Computed values

At the PBEsol on r²SCAN geometries level, molybdenum diffusing by the vacancy mechanism in nickel monoaluminide (Pm-3m, #221) (Ni-site substitutional–vacancy pair, vacancy also on the Ni site) (remark: not checked against measurements; an upper bound; activation energies built on it missed their lab check) shows an activation energy for migration in three dimensions of 2.67 eV and a highest transition-state energy among the impurity hops, referenced to the ground-state impurity–vacancy complex of 2.53 eV. At the PBEsol on r²SCAN geometries level, copper diffusing by the vacancy mechanism in tungsten (Im-3m, #229) (W-site substitutional–vacancy pair, vacancy also on the W site) (remark: not checked against measurements) shows an activation energy for migration in three dimensions of 1.79 eV, a highest transition-state energy among the impurity hops, referenced to the ground-state impurity–vacancy complex of 0.46 eV and a solute–vacancy binding energy (positive = attractive) of 0.22 eV. According to PBEsol, Va_Al in tantalum trialuminide (I4/mmm, #139) (Al3Ti-type structure) (remark: the same calculation in r2SCAN missed its lab check on diffusion in compounds) has an Em in the basal plane of 1.03 eV, an Ea for diffusion in the a–b plane, formation energy included, stoichiometric material at 300 °C of 2.63 eV, a basal-plane migration barrier relative to the lowest metastable state on the path of 0.58 eV, an activation energy for migration along [001] of 1.26 eV and an Ea of diffusion along [001], formation energy included, stoichiometric material at 300 °C of 2.86 eV. According to r2SCAN, Va_Al in Al3Y (P63/mmc, #194) (remark: this method missed its lab check on diffusion in compounds) has an Em in the basal plane of 2.10 eV, an Ea for diffusion in the a–b plane, formation energy included, stoichiometric material at 300 °C of 3.73 eV, an activation energy for migration along [001] of 0.90 eV and an Ea of diffusion along [001], formation energy included, stoichiometric material at 300 °C of 2.53 eV.